DFT results

ωB97X-D3(BJ) gives the gas-phase insertion reaction of GeH2 with WCl5 giving W(GeH2Cl)Cl4 (remark: the bond is only partly broken in the product) a reaction entropy at 298 K and 1 bar of -158.2 J/(mol K) and a zero-point contribution to the reaction enthalpy of 15.5 kJ/mol.

ωB97X-D3(BJ) gives the gas-phase ligand exchange Ta((CH3)3CN)(N(CH3)2)3 + SiH2I2 → Ta((CH3)3CN)(N(CH3)2)2I + SiH2IN(CH3)2 a reaction entropy at 298 K and 1 bar of 8.2 J/(mol K) and a zero-point contribution to the reaction enthalpy of 5.1 kJ/mol.

ωB97X-D3(BJ) gives the gas-phase abstraction Pt(MeCp)(CH3)3 + CH3 → Pt(cyclo[C(CH2)CHCHCHCH])(CH3)3 + CH4 a reaction entropy at 298 K and 1 bar of -7.4 J/(mol K).

ωB97X-D3(BJ) gives the gas-phase ligand exchange AlHF2 + AlH3 → AlH2F + AlH2F a reaction entropy at 298 K and 1 bar of 10.1 J/(mol K) and a zero-point contribution to the reaction enthalpy of 1.2 kJ/mol.

ωB97X-D3(BJ) gives the gas-phase reaction Al(CH3CH(CH3)O)(CH3)2 + Cl → Al(CH3C(CH3)O)(CH3)2 + HCl, an abstraction a reaction entropy at 298 K and 1 bar of 27.7 J/(mol K) and a zero-point contribution to the reaction enthalpy of -18.8 kJ/mol.

ωB97X-D3(BJ) predicts that the gas-phase protolysis Mo(CH2CHCH2)Cp(CO)2 + (CH3)2NNH2 → Mo(CH3N(CH3)NH)Cp(CO)2 + CH3CHCH2 has a reaction entropy at 298 K and 1 bar of 2.7 J/(mol K) and a zero-point contribution to the reaction enthalpy of -2.9 kJ/mol.

ωB97X-D3(BJ) gives the oxidative addition reaction Co(CH2CHCH2)(CO)2 + CH3CH2I → Co(CH2CHCH2)(C2H5)I(CO)2 in the gas phase (remark: the path may end in a higher isomer of the product) a reaction entropy at 298 K and 1 bar of -193.6 J/(mol K) and a zero-point contribution to the reaction enthalpy of 8.5 kJ/mol.

ωB97X-D3(BJ) predicts that the homogeneous gas reaction in which NbH3F2 and BH3 swap ligands to yield NbH4F and BH2F has a reaction entropy at 298 K and 1 bar of 24.8 J/(mol K) and a zero-point contribution to the reaction enthalpy of -2.8 kJ/mol.

ωB97X-D3(BJ) gives the homogeneous gas-phase step Co(2,4-pentanedionate)2 + OH ⟶ Co(CH3C(O)CHC(CH2)O)(2,4-pentanedionate) + H2O (acac: acetylacetonate) a reaction entropy at 298 K and 1 bar of 8.9 J/(mol K) and a zero-point contribution to the reaction enthalpy of -1.3 kJ/mol.

ωB97X-D3(BJ) gives the homogeneous gas-phase protolytic reaction between AlH(CH3)2 and CH3CH2OH producing Al(CH3CH2O)(CH3)2 and H2 a reaction entropy at 298 K and 1 bar of -40.8 J/(mol K) and a zero-point contribution to the reaction enthalpy of -13.8 kJ/mol.

ωB97X-D3(BJ) predicts that the gas-phase protolysis Pt(MeCp)(CH3)3 + CH3C(O)OH → Pt(CH3C(O)O)(CH3)3 + MeCpH (MeCpH: 1-methylcyclopentadiene) has a reaction entropy at 298 K and 1 bar of 12.2 J/(mol K) and a zero-point contribution to the reaction enthalpy of -2.9 kJ/mol.

ωB97X-D3(BJ) predicts that the gas-phase protolysis Nb((CH3)3CN)(N(CH3)2)3 + CH3CH(CH3)OH → Nb(CH3CH(CH3)O)((CH3)3CN)(N(CH3)2)2 + HN(CH3)2 has a reaction entropy at 298 K and 1 bar of 0.9 J/(mol K) and a zero-point contribution to the reaction enthalpy of 1.9 kJ/mol.